{"formula": "orthorhombic C5H8ClNO3", "sg": "#19", "xc": "HSE06", "calculated Eg^dir [eV]": 6.16, "calculated band gap in the presence of spin-orbit coupling [eV]": 6.03}
{"formula": "C13H9ClN4OS", "sg": "P-1", "xc": "HSE06", "calculated Eg^dir [eV]": 3.58, "calculated band gap in the presence of spin-orbit coupling [eV]": 3.50}
{"formula": "trigonal Cs2 F6 U1", "sg": "#164", "xc": "HSE06", "calculated Eg^dir [eV]": 3.58}
{"formula": "rhombohedral Cr1 Ga1 Se8 V3", "sg": "#160", "xc": "HSE06", "calculated Eg^dir [eV]": 0.59}
{"formula": "monoclinic Mg3 O14 P4 Sr1", "sg": "#14", "xc": "HSE06", "calculated Eg^dir [eV]": 7.31, "calculated band gap in the presence of spin-orbit coupling [eV]": 7.31}
{"formula": "orthorhombic C8H6AgF6N4P", "sg": "#43", "xc": "HSE06", "calculated Eg^dir [eV]": 3.74, "calculated band gap in the presence of spin-orbit coupling [eV]": 3.71}
{"formula": "tetragonal ordered Sn0.25Ge0.25Si0.5", "sg": "#122", "xc": "r²SCAN", "calculated Eg^dir [eV]": 0.90, "calculated band gap in the presence of spin-orbit coupling [eV]": 0.67}
{"formula": "triclinic C6H12N6O10Zn", "sg": "#2", "xc": "GW (G0W0 from r2SCAN)", "calculated Eg^dir [eV]": 5.57, "spectral weight of the quasiparticle peak at the VBM": 0.79, "quasi-particle pole strength at the conduction band bottom": 0.80, "calculated band gap in the presence of spin-orbit coupling [eV]": 5.55, "calculated minimum direct band gap with spin-orbit coupling [eV]": 5.57}
{"formula": "rhombohedral H6 Li3 Mn1 Na1", "sg": "#166", "xc": "HSE06", "calculated Eg^dir [eV]": 2.61}
{"formula": "orthorhombic Eu1 In2 S2 Se2", "sg": "#66", "xc": "r2SCAN+rVV10", "calculated Eg^dir [eV]": 0.19}
{"formula": "orthorhombic Ca2 Cd2 K1 Sb3", "sg": "#62", "xc": "HSE06", "calculated Eg^dir [eV]": 0.55, "calculated band gap in the presence of spin-orbit coupling [eV]": 0.33, "calculated minimum direct band gap with spin-orbit coupling [eV]": 0.33}
{"formula": "KAgCl4", "sg": "C2/c", "xc": "r2SCAN+rVV10", "calculated Eg^dir [eV]": 1.35}
{"formula": "triclinic Fe1 Mg1 O14 P4 V1", "sg": "#1", "xc": "HSE06", "calculated Eg^dir [eV]": 2.87}
{"formula": "orthorhombic Ba3 F10 Hf1", "sg": "#63", "xc": "HSE06", "calculated Eg^dir [eV]": 8.95, "calculated band gap in the presence of spin-orbit coupling [eV]": 8.94, "calculated minimum direct band gap with spin-orbit coupling [eV]": 8.94}
{"formula": "orthorhombic Ag2 Ge1 S2 Se1", "sg": "#36", "xc": "HSE06", "calculated Eg^dir [eV]": 1.46, "calculated band gap in the presence of spin-orbit coupling [eV]": 1.44}
{"formula": "orthorhombic Bi1 Cr1 O6 Ta1", "sg": "#35", "xc": "HSE06", "calculated Eg^dir [eV]": 1.35, "calculated band gap in the presence of spin-orbit coupling [eV]": 0.85}